Calculated properties

Within DFT (PBE), a freestanding sheet of CdO (cadmium monoxide) is found to have a unit-cell parameter a of 3.167 angstrom, a mean NN distance of 2.240 angstrom, a vertical height h between the lowest and highest atoms of 0.000 angstrom and an avg. distance from Cd to its 4 NNs of 2.240 angstrom.
A (100) film of Ni2Ag3 (about 8 Å thick, with Au for the outermost Ag) was studied in DFT (r2SCAN), where its maximum site-projected spin moment equals 0.693 Bohr magnetons.
the Th2S3-type dititanium trioxide (100) surface (15.8 Å slab) was studied in MACE-MPA-0 (machine-learned potential), where its surface energy equals 0.7 J m-2.
A neutral Sn monovacancy (V_Sn) in cubic ordered Sn₀.₁₂₅Si₀.₈₇₅ (P4̄3m, cubic) (Sn-rich limit, 32-atom supercell) was studied in MACE-MPA-0 (machine-learned potential), where its formation enthalpy equals 1.9 eV.
the cubic Li-Au-Cu-In compound LiAuCuIn (110) surface (F4̄3m, cubic) (4.4 Å slab) was studied in DFT (PBEsol), where its density of states within about 0.2 eV of the Fermi energy equals 0.543 states/eV per atom.
Within DFT (PBEsol), the tetragonal ordered Hf₀.₅Zr₀.₅O₂ (110) surface (I4₁/a, tetragonal) (5.4 Å slab) is found to have an electron affinity χ of 2.4 eV.
A freestanding sheet of monoclinic BiSbSeTe₂ (C2/m, monoclinic) (2-layer) was studied in rev-vdW-DF2, where its valence band maximum below the vacuum level equals 5.1 eV.
the α-aluminium oxide (0001) surface (R3̄c, rhombohedral) (6.6 Å slab) was studied in HSE06@PBE, where its valence band maximum below the vacuum level equals 8.2 eV.
A (112̄0)-oriented surface of trigonal cadmium mercury sulfide (CdHg₂S₃) (P3m1, trigonal) (6.2 Å slab) was studied in DFT (PBEsol), where its valence band maximum below the vacuum level equals 5.6 eV.
Within DFT (PBEsol), a (100)-oriented surface of tetragonal calcium cobalt nickel arsenide (CaCoNiAs₂) (I4̄m2, tetragonal) (8.0 Å slab) is found to have a mean NN distance of 2.394 angstrom, an extent of the slab's atomic coordinates along the surface normal of 6.698 angstrom and a smallest interatomic separation of 2.228 angstrom.
A (100)-oriented surface of orthorhombic cobalt nickel silicide (Co₂NiSi₆) (Immm, orthorhombic) (3.8 Å slab) was studied in PET-OMAD-S (machine-learned potential), where its surface energy equals 1.8 J m-2.
monoclinic ordered BiScS₁.₅Te₁.₅ (Cm, monoclinic) was studied in r²SCAN+rVV10, where its CBM effective mass equals 0.50 mₑ.
Within DFT (PBEsol), the (10-10) surface of AuCuSn2 (P-3m1) (14.7 Å film) (remark: doubtful) is found to have a density of states within about 0.2 eV of the Fermi energy of 0.392 states/eV per atom.
cubic vanadium nickel silicide (VNiSi) (F4̄3m, cubic) was studied in DFT (PBEsol), where its atomic volume equals 13 Å³/atom.
monoclinic ZrTiN₂O (Cc, monoclinic) was studied in DFT (PBE), where its smallest interatomic separation equals 1.854 angstrom.
P at the Si position (P_Si) (site 1 of 2) in trigonal TiSi₂TaC₄ (P3m1, trigonal) (25% P-doped) was studied in DFT (PBE), where its unit-cell parameter a equals 3.180 angstrom, its unit-cell edge length c equals 11.03 angstrom, its doped-site bond distance d_avg, averaged over the 4 nearest neighbours equals 1.900 angstrom and its change in average atomic volume equals -0.823 %.
Within DFT (PBEsol), a freestanding sheet of ordered MoS₁.₅Se₀.₅ is found to have a unit-cell parameter a of 3.169 angstrom, a length of lattice vector b of 5.484 angstrom, a mean NN distance of 2.408 angstrom, a vertical height h between the lowest and highest atoms of 3.269 angstrom and an avg. distance from Se to its 3 NNs of 2.512 angstrom.
Within DFT (r2SCAN), a (001)-oriented surface of cubic Si₂C (disilicon carbide) (Fd3̄m, cubic) (8.1 Å slab) (remark: doubtful) is found to have a density of states within about 0.2 eV of the Fermi energy of 0.282 states/eV per atom.
RuPdGe2 (Pmn21) was studied in HSE03 (remark: doubtful: the step to a band edge, which was taken from another method's bands, may not hold here), where its calculated band-gap energy equals 0.0 eV.
The (001) surface of rock-salt NbC (Fm-3m) (11.2 Å film) was studied in DFT (r2SCAN), where its electron work function equals 3.6 eV. Experiment gives NbC (Fm-3m) a work function of 3.8 eV.
the tetragonal Ca₃BN₃ (110) surface (P4/mmm, tetragonal) (5.1 Å slab) was studied in HSE06@PBE, where its calculated band-gap energy equals 1.9 eV.
hexagonal NaAgCO₃ (P6₃/mmc, hexagonal) was studied in MACE-MPA-0+D3(BJ) (machine-learned potential), where its atomic volume equals 13 Å³/atom.
Within DFT-LDA, a (101̄0)-oriented surface of hexagonal Nb₂GaC (niobium gallium carbide) (P6₃/mmc, hexagonal) (5.4 Å slab) is found to have a mean NN distance of 2.246 angstrom, an extent of the slab's atomic coordinates along the surface normal of 5.305 angstrom and a smallest interatomic separation of 2.104 angstrom.
B at the C position (B_C) in hexagonal Si₂CGe (P6₃mc, hexagonal) (1 out of 8) was studied in PBE+D3, where its density of states within about 0.4 eV of the Fermi energy equals 0.137 states/eV per atom.
Within optB88-vdW, a neutral C interstitial in VWMoSi6 (Fmm2) (27-atom cell, from the pure elements) (remark: doubtful: it includes the strain energy of another functional's geometry) is found to have a formation enthalpy of 3.4 eV.
the monoclinic ordered TiSi₀.₅Ge₀.₅ (100) surface (C2/m, monoclinic) (4.4 Å slab) was studied in DFT-LDA (remark: doubtful: it includes the strain energy of another functional's geometry), where its surface energy equals 1.2 J m-2.
monoclinic Pd-Ni compound Pd₃Ni₅ (Pm, monoclinic) was studied in AM05, where its density of states within about 0.4 eV of the Fermi energy equals 1.629 states/eV per atom, its spin polarisation of the electronic states near the Fermi level equals -64.02 % and its maximum site-projected spin moment equals 0.751 Bohr magnetons.
I at the Se position (I_Se) in rhombohedral ordered In₀.₅Ga₀.₅Se₀.₅Te₀.₅ (R3m, rhombohedral) (at a (0001) biaxial strain of +1% (ordered structure's axes), site fraction 1/7) was studied in SevenNet-0+D3(BJ) (machine-learned potential), where its ΔE_sub equals -0.2 eV.
Within DFT (PBE), the trigonal GaAl₂P₂As (112̄0) surface (P3m1, trigonal) (3.9 Å slab) is found to have a calculated band-gap energy of 2.0 eV.
Within DFT (PBE), cubic Nb-W compound Nb₃W (Fm3̄m, cubic) is found to have a theoretical density of 11.02 g/cm3, a mean NN distance of 2.829 angstrom, a unit-cell parameter a of 6.533 angstrom, an avg. distance from Nb to its 8 NNs of 2.829 angstrom and an avg. distance from W to its 8 NNs of 2.829 angstrom.
hexagonal niobium vanadium nitride (NbVN₂) (P6̄, hexagonal) was studied in PET-MAD-S 1.6 (machine-learned potential), where its atomic volume equals 11 Å³/atom.
A freestanding sheet of HfS₂ (hafnium(IV) sulfide) was studied in DFT (PBEsol), where its calculated largest eigenvalue gap in the neighborhood of the Fermi level equals 1.147 eV and its calculated E_LUMO − E_HOMO equals 1.147 eV.